Calculated properties

Al2IrCo2FeHf2 (space group P-4m2, No. 115) was studied in r²SCAN, where its Bader partial charge averaged over Hf sites equals 1.51 e, its Bader partial charge averaged over Fe sites equals -1.43 e, its Bader partial charge averaged over Co sites equals -1.01 e, its Bader partial charge averaged over Ir sites equals -2.69 e and its Bader partial charge averaged over Al sites equals 1.56 e. In5AgLa6 (space group Cmmm, No. 65) was studied in r²SCAN, where its Bader partial charge averaged over La sites equals 1.23 e, its Bader partial charge averaged over Ag sites equals -1.09 e and its Bader partial charge averaged over In sites equals -1.26 e. CsUTiTe5 (space group Pmma) was studied in r2SCAN+rVV10, where its Bader partial charge averaged over Cs sites equals 0.79 e, its Bader partial charge averaged over U sites equals 1.70 e, its Bader partial charge averaged over Ti sites equals 1.43 e and its Bader partial charge averaged over Te sites equals -0.78 e. ScMgBa2Se5 (space group Cmc21, No. 36) was studied in r2SCAN+rVV10, where its Bader partial charge averaged over Ba sites equals 1.44 e, its Bader partial charge averaged over Mg sites equals 1.64 e, its Bader partial charge averaged over Sc sites equals 1.80 e and its Bader partial charge averaged over Se sites equals -1.27 e. Within r²SCAN, BaSrSi (space group P4/nmm) is found to have a Bader partial charge averaged over Ba sites of 1.15 e, a Bader partial charge averaged over Sr sites of 1.22 e and a Bader partial charge averaged over Si sites of -2.37 e. tachyhydrite (CaMg2Cl6·12H2O) was studied in r2SCAN+rVV10, where its Bader partial charge averaged over Ca sites equals 1.60 e, its Bader partial charge averaged over Mg sites equals 1.79 e, its Bader partial charge averaged over O sites equals -1.28 e, its Bader partial charge averaged over H sites equals 0.62 e and its Bader partial charge averaged over Cl sites equals -0.78 e. PtCs2Po2 (space group Immm, No. 71) was studied in r2SCAN+rVV10, where its Bader partial charge averaged over Cs sites equals 0.73 e, its Bader partial charge averaged over Pt sites equals -0.61 e and its Bader partial charge averaged over Po sites equals -0.42 e. C15H18O2S (space group P21) was studied in r2SCAN+rVV10, where its Bader partial charge averaged over C sites equals 0.05 e, its Bader partial charge averaged over H sites equals 0.08 e, its Bader partial charge averaged over O sites equals -1.15 e and its Bader partial charge averaged over S sites equals 0.11 e. CuAu14Si (space group Amm2) was studied in r²SCAN, where its Bader partial charge averaged over Cu sites equals 0.43 e, its Bader partial charge averaged over Au sites equals -0.10 e and its Bader partial charge averaged over Si sites equals 1.01 e. SnAc3N (space group Pm-3m, No. 221) was studied in r2SCAN+rVV10, where its Bader partial charge averaged over Ac sites equals 1.35 e, its Bader partial charge averaged over Sn sites equals -2.05 e and its Bader partial charge averaged over N sites equals -2.00 e. Within r²SCAN, K3RbCs4F8 (space group R-3m, No. 166) is found to have a Bader partial charge averaged over Cs sites of 0.88 e, a Bader partial charge averaged over Rb sites of 0.88 e, a Bader partial charge averaged over K sites of 0.88 e and a Bader partial charge averaged over F sites of -0.88 e. Within r2SCAN+rVV10, NpPO4F2 (space group Pmmn, No. 59) is found to have a Bader partial charge averaged over Np sites of 2.97 e, a Bader partial charge averaged over P sites of 3.90 e, a Bader partial charge averaged over O sites of -1.43 e and a Bader partial charge averaged over F sites of -0.59 e. Within r²SCAN, Bi3Pd12Ni (space group P4/mmm, No. 123) is found to have a Bader partial charge averaged over Ni sites of 0.38 e, a Bader partial charge averaged over Pd sites of -0.21 e and a Bader partial charge averaged over Bi sites of 0.71 e. Within r2SCAN+rVV10, C18H10CrN2O6 (space group P-1, No. 2) is found to have a Bader partial charge averaged over N sites of -0.88 e, a Bader partial charge averaged over H sites of 0.08 e, a Bader partial charge averaged over Cr sites of 1.29 e, a Bader partial charge averaged over C sites of 0.39 e and a Bader partial charge averaged over O sites of -1.22 e. ZnZr5Sb2 (space group I4/mcm, No. 140) was studied in r²SCAN, where its Bader partial charge averaged over Zr sites equals 0.98 e, its Bader partial charge averaged over Zn sites equals -1.40 e and its Bader partial charge averaged over Sb sites equals -1.75 e. Within r²SCAN, OsV (space group Pm-3m, No. 221) is found to have a Bader partial charge averaged over V sites of 1.22 e and a Bader partial charge averaged over Os sites of -1.22 e. Li2Tl (space group Cmcm) was studied in r²SCAN, where its Bader partial charge averaged over Li sites equals 0.85 e and its Bader partial charge averaged over Tl sites equals -1.70 e. Within r²SCAN, SbO5S (space group P-1, No. 2) is found to have a Bader partial charge averaged over Sb sites of 2.67 e, a Bader partial charge averaged over S sites of 4.09 e and a Bader partial charge averaged over O sites of -1.35 e. SnFeRh2 (space group I4/mmm, No. 139) was studied in r²SCAN, where its Bader partial charge averaged over Rh sites equals -0.68 e, its Bader partial charge averaged over Fe sites equals 0.69 e and its Bader partial charge averaged over Sn sites equals 0.66 e. Within r²SCAN, potassium zinc pyrophosphate (space group P42/mnm, No. 136) is found to have a Bader partial charge averaged over K sites of 0.88 e, a Bader partial charge averaged over Zn sites of 1.41 e, a Bader partial charge averaged over P sites of 3.86 e and a Bader partial charge averaged over O sites of -1.56 e. Ti5Ga2Si2 (space group Cmce) was studied in r²SCAN, where its Bader partial charge averaged over Ti sites equals 1.20 e, its Bader partial charge averaged over Ga sites equals -1.33 e and its Bader partial charge averaged over Si sites equals -1.68 e. Within r2SCAN+U, Ca2CoWO6 (space group P21/c) is found to have a Bader partial charge averaged over Ca sites of 1.61 e, a Bader partial charge averaged over Co sites of 1.44 e, a Bader partial charge averaged over W sites of 3.17 e and a Bader partial charge averaged over O sites of -1.31 e. GaMn4SiC2 (space group P-6m2, No. 187) was studied in r²SCAN, where its Bader partial charge averaged over Mn sites equals 0.82 e, its Bader partial charge averaged over Ga sites equals -0.27 e, its Bader partial charge averaged over Si sites equals -0.36 e and its Bader partial charge averaged over C sites equals -1.32 e. ZnMg2O3 (space group Cc, No. 9) was studied in r²SCAN, where its Bader partial charge averaged over Mg sites equals 1.73 e, its Bader partial charge averaged over Zn sites equals 1.24 e and its Bader partial charge averaged over O sites equals -1.57 e. Within r2SCAN+rVV10, Bi-IV (space group Cmce) is found to have a Bader partial charge averaged over Bi sites of 0.00 e. Within r2SCAN+rVV10, C5H10N2O (space group Cc, No. 9) is found to have a Bader partial charge averaged over C sites of 0.38 e, a Bader partial charge averaged over H sites of 0.21 e, a Bader partial charge averaged over O sites of -1.30 e and a Bader partial charge averaged over N sites of -1.34 e. IrMgAsO6 (space group P-31c, No. 163) was studied in r²SCAN, where its Bader partial charge averaged over Mg sites equals 1.79 e, its Bader partial charge averaged over Ir sites equals 2.04 e, its Bader partial charge averaged over As sites equals 2.82 e and its Bader partial charge averaged over O sites equals -1.11 e. Within r²SCAN, MgRh3Ga2 (space group P-3m1) is found to have a Bader partial charge averaged over Mg sites of 1.61 e, a Bader partial charge averaged over Rh sites of -0.89 e and a Bader partial charge averaged over Ga sites of 0.53 e. NpPaMg2O8 (space group Cmmm, No. 65) was studied in r²SCAN, where its Bader partial charge averaged over Mg sites equals 1.78 e, its Bader partial charge averaged over Pa sites equals 2.97 e, its Bader partial charge averaged over Np sites equals 2.95 e and its Bader partial charge averaged over O sites equals -1.18 e. GaCoTb (space group Pnma, No. 62) was studied in r²SCAN, where its Bader partial charge averaged over Tb sites equals 1.38 e, its Bader partial charge averaged over Co sites equals -0.89 e and its Bader partial charge averaged over Ga sites equals -0.49 e. Within r²SCAN, Sc4Ni2IrCu (space group R-3m) is found to have a Bader partial charge averaged over Sc sites of 1.53 e, a Bader partial charge averaged over Ni sites of -1.29 e, a Bader partial charge averaged over Ir sites of -2.26 e and a Bader partial charge averaged over Cu sites of -1.29 e. Rh2(SO4)3 (space group R-3) was studied in r²SCAN, where its Bader partial charge averaged over Rh sites equals 1.59 e, its Bader partial charge averaged over S sites equals 4.08 e and its Bader partial charge averaged over O sites equals -1.29 e.